Computed values

Calculations on gaseous SiEt⁺ (singlet, cation of: ethylsilicon) with ωB97X-D3(BJ) yield a Si–C distance (center to ligand) of 1.814 Å.

With DFT (PBEsol), we obtain for w-Al0.83Sc0.17N:Ga with Ga at 50% of cation sites (cell relaxed to zero stress, single Ga24Al16Sc8N48 SQS, all units switched together via the layered hexagonal phase) a switched charge density along c divided by two (Ps) of 126.0 μC cm⁻².

With hybrid DFT (HSE06), we obtain for O vacancy with added H near the amorphous Al2O3/amorphous In3GaZn2O8 interface (at a depth of 1.3 Å in amorphous Al2O3 from interface 1) (remark: one site in one model; includes a wider rearrangement of the stack; not checked against measurements) an E_bind of H (isolated-atom reference, positive = stable against loss of the atom), same charge +1 with and without the atom of 3.62 eV.

With hybrid DFT (HSE06), we obtain for O vacancy with added N near the amorphous SiO2/amorphous InGaZnO4 interface (at a depth of 1.6 Å in amorphous SiO2 from interface 1) (remark: one site in one model; not checked against measurements) an E_bind of N (isolated-atom reference, positive = stable against loss of the atom), same charge 0 with and without the atom of 5.51 eV, a N binding energy with EF at the valence band edge of a-InGaZnO4 (free-atom reference, positive = bound) of 0.14 eV, a N binding energy with EF at midgap of a-InGaZnO4 (free-atom reference, positive = bound) of 1.80 eV and an energy released on binding a free N atom, with the Fermi level at the conduction-band minimum of amorphous InGaZnO4 of 5.14 eV.

With DFT (PBEsol), we obtain for the band of the bend of OH bonded to two Al (mixed with the rock of CH3 bonded to Si; the lower in wavenumber of 2 such; 2 modes per cell) at the reacting site after the step O-H* + SiMe2(NMe2)2 → O-SiMe2(NMe2)* + HNMe2 on hydroxylated α-Al2O3(0001) surface with 15.3 bridging OH groups per nm² (A_cell = 1.4 nm²) (remark: not checked against measurements; the product may have lower forms; less sure, as it couples to atoms that were held) an infrared intensity per cell for polarization perpendicular to the surface of 8.8 km/mol.

Calculations on bis(ethylcyclopentadienyl)ruthenium adsorbed on a full inhibitor layer of 1,3-dimethylimidazol-2-ylidene (bound by IMe → C5H7N2* + ½ H2; 3.4 per nm²), less one molecule per cell, on bare Cu(111) (1.48 nm² cell) with transition-state theory on optB88-vdW//r2SCAN+rVV10 (remark: not checked against measurements; with estimated vibrations) yield an Arrhenius activation energy for molecular desorption (250 °C) of 0.91 eV, a log10 of the molecular desorption rate constant in s⁻¹ at 150 °C of 7.3, a log10 of the molecular desorption rate constant in s⁻¹ at 250 °C of 9.4 and a log10 of the molecular desorption rate constant in s⁻¹ at 350 °C of 10.8.

With ωB97X-D3(BJ), we obtain for gaseous BF2(OH2)⁺ (singlet, cation of: aquadifluoroboron) a B–F distance (center to ligand) of 1.284 Å, a r(B-O) of 1.474 Å, a bond angle ∠(F–B–F) of 131 degrees and an angle between the B–F and B–O bonds of 114 degrees.

Calculations on the gas-phase dissociative ionization e⁻ + CuCl(py) → Cu(py)⁺ + Cl + 2 e⁻ (py: pyridine) with PBE0-D3(BJ)//ωB97X-D3(BJ) (remark: not checked against measurements) yield a thermodynamic energy threshold E_thr at 0 K of 10.43 eV.

With ωB97M-V/SMD//B3LYP-D4, we obtain for the aqueous GeF3-OGe(OH)3 + F⁻ reaction (Ge–O cleavage, GeO2 cluster model) (1 M etchant, 3 more waters treated explicitly, associative channel) (remark: this method missed its lab check) a Gibbs free energy of the fourth transition state (Ge-O bond cleavage) relative to the separated reactants at 25 °C of -53.2 kJ/mol and a ΔGPC relative to isolated reactants (T = 25 °C) of -81.3 kJ/mol.

With CCSD(T)//PBE0-D3(BJ), we obtain for the gas-phase reaction InCl2(OSiH3) → InCl(OSiH3) + Cl (remark: not checked against measurements) a DH_298 (bond dissociation enthalpy) of 356.0 kJ/mol.

Calculations on a C dangling bond (backed by three C, a C on a Si site of the top layer) (charge 0; spin moment 1 μB; 1.1 Å into the 4H-SiC from the interface at the Si face (0001) of 4H-SiC; nearest its centre are C at 0.0 Å, C at 1.6 Å and C at 1.6 Å) in a stack of 4H-SiC/SiO2 heterostructure formed on the polar faces (model no. 4) with PBEsol on HSE06 geometries (remark: atoms' shifts narrowly missed their lab check; one small model of the interface) yield an initial-state ΔBE(O 1s) due to the defect (avg. of 2 atoms, 3.6 Å from defect center) of -0.03 eV and a defect-induced initial-state C 1s CLS of a single atom at 3.6 Å from the centre of the defect of 0.02 eV.

Calculations on Pd on Ta's site in amorphous TaN (mean over sites) with DFT (r2SCAN) (remark: not checked against measurements; a learned potential made the glass; some hops end in hardly any well; sites were chosen for an easy hop of the host's atom) yield a migration barrier into a neighboring Ta vacancy of 0.22 eV.

With HSE06 on r2SCAN geometries, we obtain for the Frank partial bounding an extrinsic stacking fault in ZnS (space group F-43m) (1/3⟨111⟩ partial dislocation, line along ⟨110⟩, fault in the (111) plane, core configuration of lowest energy found, periodic dipoles with 19 Å between cores) (remark: not checked against measurements) a total energy per unit length of dislocation line, E_core + Eel + ESF, S/Zn core average of 1.041 eV/Å.

Calculations on F_{O}-F_{i} in InGaZnO4 (space group P2/m) (Ga and Zn ordered in rows, charge +2, spin 1, on the O site with 2 Ga and 2 Zn at a mean 1.99 Å, about C1 symmetry, nucleus: Zn with 5 O at 1.96 to 2.13 Å, 5.05 Å from the atom with the most spin) with r2SCAN on HSE06 geometries (remark: the defect's images may have set the spin's place) yield an eQV_zz/h (⁶⁷Zn) of -10.0 MHz and an integrated spin magnetization in the atom's Voronoi volume of 0.013 electrons.

Calculations on the reaction B-C + HF → B-F + H-C of one molecule with one B-C bond in SiBCN glass (H atomic fraction 8%, model stoichiometry Si28B24N54C8H10) (one reaction site chosen for its low-lying saddle point, scissile bond 1.55 Å, target B with a first shell of 2 N and 1 C, leaving C with 3 B and 1 Si at 93°, 99° and 105° to the scissile bond) with transition-state theory on r2SCAN+rVV10 (remark: not checked against measurements; the glass is a bond-switching model; this glass's gap and easiest reactions may be those of defects; no tunnelling or back reaction) yield a log10 of the reaction rate constant k in s⁻¹ at 400 °C, starting from the molecular precursor state beside the bond of -1.2, a log10 of the reaction rate per bond in s⁻¹ at 400 °C, in equilibrium with the gas at 1 bar of -1.7, a log10 of the reaction rate constant k in s⁻¹ at 900 °C, starting from the molecular precursor state beside the bond of 4.6 and a log10 of the reaction rate per bond in s⁻¹ at 900 °C, in equilibrium with the gas at 1 bar of 1.6.

With optB88-vdW//rev-vdW-DF2, we obtain for CCCC adspecies on the Si termination of tetragonal MoSi2(112) (remark: the same calculation in rev-vdW-DF2 missed its lab check) a ΔEf [CH4(g)/H2(g) reference] of 7.05 eV.